Computed values

We ran r²SCAN+D3(BJ) on C20H8S2 (space group P21/c) (remark: without LO-TO splitting) and found that its highest optical phonon frequency at Γ is 3191 cm-1. When CdBaPCl (space group R3m) is calculated with PBEsol (remark: without LO-TO splitting), the highest optical phonon frequency at Γ is 253 cm-1.